First-principles data

| compound | symmetry | system | theory | remark | result | expt. |
|---|---|---|---|---|---|---|
| ZrAl3-type Pd3Tl | I4/mmm | neutral Tl-on-Pd antisite (site 3 of 3), 32-atom cell, Pd-rich | r2SCAN+D3(BJ)-ATM | doubtful: it includes the strain energy of another functional's geometry | formation enthalpy 1.46 eV | - |
| Al2Ga4N3P3 | P3m1, #156 | C-on-N substitution (C_N) (site 1 of 3), 11.1% C | revPBE | doubtful | total spin magnetic moment of the cell 0.001 μ_B; max. atomic spin moment m_s 0.000 μ_B | - |
| CdLi2SiGe2 | R3m, #160 | neutral vacant Si site (Va_Si), 24-atom cell, from the pure elements | DFT-PBE | - | formation enthalpy 0.27 eV | - |
| willemite-II trisilicon tetranitride | - | C-on-N substitution (C_N), 6.25% C | DFT (LDA) | - | total spin magnetic moment of the cell 1 μ_B; max. atomic spin moment m_s 0.736 μ_B | - |
| mercury(II) telluride (110) | F-43m, #216 | 7.1 Å film | DFT-PBEsol | - | EA 4.33 eV | HgTe (F-43m): electron affinity 5.5 eV |
| ordered Hf0.75Zr0.25SSe | P3m1, #156 | - | DFT-PBEsol | doubtful: it includes the strain energy of another functional's geometry | formation energy -1.48 eV/atom | - |
| elemental chromium | - | (111) slab, about 11 Å thick, with Mn for the outermost Cr | DFT-PBEsol | - | mean NN distance 2.329 angstrom; geometric thickness (center to center of the outermost atoms) 10.04 angstrom; minimum distance d_min from a substitution site to any atom in the rest of the slab 2.160 angstrom | - |
| W3Ag | Pm-3m | (111) surface, 9.2 Å film | WC | doubtful: it includes the strain energy of another functional's geometry | surface energy 2.66 J/m² | - |
| ZrGeSi4N8 | F-43m | - | SCAN | - | formation energy -0.97 eV/atom | - |
| trigonal tellurium | - | substitutional Sb impurity (Sb_Te), 1 in 27 | PET-MAD-S 1.6+D3(BJ) (machine-learned potential) | - | ΔE_sub 0.07 eV | - |
| Pd5PtSi3 | Cm, #8 | neutral vacant Pd site (Va_Pd) (site 3 of 3), 27-atom cell, from the pure elements | DFT-PBEsol | - | formation enthalpy 1.46 eV | - |
| Sn2CuAu (010) | Imm2, #44 | 5.3 Å film | DFT-PBEsol | - | surface energy 1.12 J/m² | - |
| Heusler AlNi2Mn (110) | - | 8.1 Å film | DFT (LDA) | - | near-Fermi-level density of states (DOS, window half-width ≈ 0.2 eV) 0.652 states/eV per atom; spin polarization near the Fermi level -17.30 %; max. atomic spin moment m_s 3.689 μ_B | - |
| InGa2Sb3 | P3m1 | Si substituting for Sb (next to 1 Ga and 3 In), 8.33% Si | DFT-PBEsol | - | unit cell dimension a 4.374 angstrom; length of lattice vector c 10.78 angstrom; ⟨d⟩ from the doped site to its 4 NNs 2.514 angstrom; lattice volume change on a per-atom basis -2.632 % | - |
| rock-salt caesium fluoride | Fm-3m, #225 | - | DFT-PBEsol | - | formation energy -2.66 eV/atom | formation enthalpy -554.7 kJ/mol (298 K) |
| ordered MgGe0.5Si0.5N2 | Pc, #7 | - | HSE06@PBE | - | computed band-gap energy 4.58 eV | - |